| Compound | Symmetry | Case | Method | Remark | Result | experimental value |
|---|---|---|---|---|---|---|
| SrCaAl2O5 | Cm | - | r2SCAN | - | E_onset (α = 10 μm⁻¹) 5.687 eV; reflectivity at 589 nm 8.527 %; refractive index at 589 nm 1.825; extinction coefficient k at 589 nm 0.000; refractive index at 193 nm 2.111; extinction coefficient k at 193 nm 0.202 | - |
| BaZn2As2 | P-3m1 | - | revTPSS | - | E_onset (α = 10 μm⁻¹) 1.427 eV; reflectivity at 589 nm 40.72 %; refractive index at 589 nm 3.841; extinction coefficient k at 589 nm 1.575; refractive index at 193 nm 1.012; extinction coefficient k at 193 nm 2.261 | - |
| In4AlP3As2 | Imm2 | - | HSE06 | - | E_onset (α = 10 μm⁻¹) 2.547 eV; reflectivity at 589 nm 30.98 %; refractive index at 589 nm 3.494; extinction coefficient k at 589 nm 0.233; refractive index at 193 nm 1.634; extinction coefficient k at 193 nm 2.645 | - |
| Sr2HfTiO6 | P4/mmm | - | GW (G0W0 from r²SCAN) | - | E_onset (α = 10 μm⁻¹) 4.941 eV; reflectivity at 589 nm 12.25 %; refractive index at 589 nm 2.077; extinction coefficient k at 589 nm 0.000; refractive index at 193 nm 1.864; extinction coefficient k at 193 nm 0.858 | - |
| Ruddlesden-Popper Ba2ZrO4 | I4/mmm | - | HSE06 | - | E_onset (α = 10 μm⁻¹) 5.722 eV; reflectivity at 589 nm 10.69 %; refractive index at 589 nm 1.971; extinction coefficient k at 589 nm 0.000; refractive index at 193 nm 2.715; extinction coefficient k at 193 nm 0.506 | - |
| ordered Cd0.8Zn0.2S | I-4m2 | biaxially strained by -1.6% in the (001) plane | HSE06 | - | E_onset (α = 10 μm⁻¹) 3.579 eV; reflectivity at 589 nm 17.58 %; refractive index at 589 nm 2.444; refractive index at 193 nm 3.037; extinction coefficient k at 193 nm 1.164 | - |
| Mg2Ti2Ir2InAl | P-4m2 | - | PBEsol | - | E_onset (α = 10 μm⁻¹) 1.362 eV; reflectivity at 589 nm 61.60 %; refractive index at 589 nm 4.760; extinction coefficient k at 589 nm 4.051; refractive index at 193 nm 1.795; extinction coefficient k at 193 nm 2.405 | - |
| B3 ZnO | - | under +3.38% shear between [110] and [001] | PBEsol | doubtful | E_onset (α = 10 μm⁻¹) 2.219 eV | - |
| N | Immm | under 3 GPa | HSE06+D3 | - | E_onset (α = 10 μm⁻¹) 9.584 eV; reflectivity at 589 nm 3.470 %; refractive index at 589 nm 1.458; extinction coefficient k at 589 nm 0.000; refractive index at 193 nm 1.562; extinction coefficient k at 193 nm 0.000 | N2 (solid) at ambient pressure: refractive index 1.22 (at 488 nm, 60 K) |
| CaNbVO6 | Cm | under +3% shear between [010] and [100] | HSE06 | - | E_onset (α = 10 μm⁻¹) 4.191 eV; reflectivity at 589 nm 13.73 %; refractive index at 589 nm 2.177; extinction coefficient k at 589 nm 0.000; refractive index at 193 nm 2.623; extinction coefficient k at 193 nm 0.784 | - |
| In2Al4PSb5 | P3m1 | - | r2SCAN | - | E_onset (α = 10 μm⁻¹) 2.346 eV; reflectivity at 589 nm 35.58 %; refractive index at 589 nm 3.939; extinction coefficient k at 589 nm 0.251; refractive index at 193 nm 0.935; extinction coefficient k at 193 nm 2.339 | - |
| CuF3 | C2/m | - | SOGGA11-X | doubtful: the result may have an error that comes from the set-up or the analysis | E_onset (α = 10 μm⁻¹) 6.536 eV; reflectivity at 589 nm 5.657 %; refractive index at 589 nm 1.624; refractive index at 193 nm 2.306; extinction coefficient k at 193 nm 0.022 | - |
| MgZn7S7Se | P3m1 | - | B3PW91 | - | E_onset (α = 10 μm⁻¹) 4.754 eV; reflectivity at 589 nm 15.50 %; refractive index at 589 nm 2.299; extinction coefficient k at 589 nm 0.000; refractive index at 193 nm 2.963; extinction coefficient k at 193 nm 0.956 | - |
| InGa3AsSb3 | Amm2 | - | r2SCAN | - | E_onset (α = 10 μm⁻¹) 1.541 eV; reflectivity at 589 nm 42.04 %; refractive index at 589 nm 4.204; refractive index at 193 nm 0.874; extinction coefficient k at 193 nm 2.362 | - |
| Ag2HfBr5I | I4mm | - | HSE06 | - | E_onset (α = 10 μm⁻¹) 3.747 eV; reflectivity at 589 nm 11.83 %; refractive index at 589 nm 2.049; extinction coefficient k at 589 nm 0.000; refractive index at 193 nm 2.135; extinction coefficient k at 193 nm 0.346 | - |
| FrKLaAgCl6 | F-43m | - | r2SCAN | - | E_onset (α = 10 μm⁻¹) 5.176 eV; reflectivity at 589 nm 8.066 %; refractive index at 589 nm 1.793; extinction coefficient k at 589 nm 0.000; refractive index at 193 nm 2.601; extinction coefficient k at 193 nm 0.776 | - |
| CaGe3Te4 | Pm | - | r²SCAN-L | - | E_onset (α = 10 μm⁻¹) 1.075 eV; reflectivity at 589 nm 50.58 %; refractive index at 589 nm 4.352; extinction coefficient k at 589 nm 2.565; refractive index at 193 nm 1.075; extinction coefficient k at 193 nm 1.795 | - |
| Sc2In2N3F3 | C2 | - | evGW0@r²SCAN | - | E_onset (α = 10 μm⁻¹) 3.777 eV; reflectivity at 589 nm 14.83 %; refractive index at 589 nm 2.253; extinction coefficient k at 589 nm 0.000; refractive index at 193 nm 2.067; extinction coefficient k at 193 nm 1.382 | - |
| HfPtS3Te | P3m1 | - | TPSS | - | E_onset (α = 10 μm⁻¹) 1.306 eV; reflectivity at 589 nm 37.18 %; refractive index at 589 nm 3.490; extinction coefficient k at 589 nm 1.436; refractive index at 193 nm 1.915; extinction coefficient k at 193 nm 2.023 | - |
| BaZrF6 | Fm-3m | -2.25% biaxial strain in the (110) plane, other dimensions held | HSE06 | - | E_onset (α = 10 μm⁻¹) 9.830 eV; reflectivity at 589 nm 2.207 %; refractive index at 589 nm 1.349; extinction coefficient k at 589 nm 0.000; refractive index at 193 nm 1.421; extinction coefficient k at 193 nm 0.000 | - |
| MgCdGe2P3As | P1 | - | PBEsol | - | E_onset (α = 10 μm⁻¹) 1.802 eV; reflectivity at 589 nm 44.22 %; refractive index at 589 nm 4.461; extinction coefficient k at 589 nm 1.473; refractive index at 193 nm 1.395; extinction coefficient k at 193 nm 2.449 | - |
| PbSrAsBr | R3m | on the lattice of PbSrPBr | HSE06 | - | E_onset (α = 10 μm⁻¹) 2.601 eV; reflectivity at 589 nm 27.05 %; refractive index at 589 nm 3.166; extinction coefficient k at 589 nm 0.054; refractive index at 193 nm 1.327; extinction coefficient k at 193 nm 2.006 | - |
| Y2TaNbO8 | P2 | - | mBJ | - | E_onset (α = 10 μm⁻¹) 5.122 eV; reflectivity at 589 nm 12.36 %; refractive index at 589 nm 2.084; extinction coefficient k at 589 nm 0.000; refractive index at 193 nm 2.568; extinction coefficient k at 193 nm 0.837 | - |
| Zn3Se2Te | I-4m2 | +3% uniaxial strain parallel to [100] | WC | - | E_onset (α = 10 μm⁻¹) 2.328 eV; reflectivity at 589 nm 29.10 %; refractive index at 589 nm 3.310; extinction coefficient k at 589 nm 0.315; refractive index at 193 nm 1.789; extinction coefficient k at 193 nm 2.247 | - |
| LuScC3N6 | R3 | - | PBEsol | - | E_onset (α = 10 μm⁻¹) 3.250 eV; reflectivity at 589 nm 16.55 %; refractive index at 589 nm 2.372; extinction coefficient k at 589 nm 0.000; refractive index at 193 nm 1.690; extinction coefficient k at 193 nm 1.302 | - |
| B20 RuGe | - | +1.5% axial strain along [001] at fixed cross-section | HSE06 | doubtful | E_onset (α = 10 μm⁻¹) 0.704 eV; reflectivity at 589 nm 50.47 %; refractive index at 589 nm 4.889; extinction coefficient k at 589 nm 2.191; refractive index at 193 nm 2.699; extinction coefficient k at 193 nm 2.731 | - |
| MoO3-II | P21/m | +3% shear strain between [100] and [010] | B1WC | - | E_onset (α = 10 μm⁻¹) 4.275 eV; reflectivity at 589 nm 17.45 %; refractive index at 589 nm 2.435; extinction coefficient k at 589 nm 0.000; refractive index at 193 nm 1.867; extinction coefficient k at 193 nm 1.717 | unstrained MoO3 (Pnma): refractive index 2.3 |
| SiO2 | Ama2 | - | PBEsol | - | E_onset (α = 10 μm⁻¹) 7.693 eV; reflectivity at 589 nm 4.198 %; refractive index at 589 nm 1.515; extinction coefficient k at 589 nm 0.000; refractive index at 193 nm 1.695; extinction coefficient k at 193 nm 0.003 | SiO2 (quartz): refractive index 1.544 (at 589 nm, uniaxial crystal) |
| MgGa2GeO6 | R3 | on the lattice of MgGa2SnO6 | r²SCAN0 | - | E_onset (α = 10 μm⁻¹) 6.040 eV; reflectivity at 589 nm 8.571 %; refractive index at 589 nm 1.828; extinction coefficient k at 589 nm 0.000; refractive index at 193 nm 2.125; extinction coefficient k at 193 nm 0.215 | - |
| BaHfAs2O8 | P-3m1 | using the BaHfP2O8 cell parameters | DD-RSH-CAM | - | E_onset (α = 10 μm⁻¹) 9.300 eV; reflectivity at 589 nm 6.022 %; refractive index at 589 nm 1.650; extinction coefficient k at 589 nm 0.000; refractive index at 193 nm 1.785; extinction coefficient k at 193 nm 0.000 | - |
| NiN4H6O4 | C2/m | under 6 GPa | rev-vdW-DF2 | - | E_onset (α = 10 μm⁻¹) 2.340 eV; reflectivity at 589 nm 18.98 %; refractive index at 589 nm 2.475; extinction coefficient k at 589 nm 0.377; refractive index at 193 nm 1.569; extinction coefficient k at 193 nm 0.155 | - |
| Li3BiO4 | I-43m | - | HSE06 | - | E_onset (α = 10 μm⁻¹) 3.564 eV; reflectivity at 589 nm 11.25 %; refractive index at 589 nm 2.010; extinction coefficient k at 589 nm 0.000; refractive index at 193 nm 1.696; extinction coefficient k at 193 nm 0.434 | - |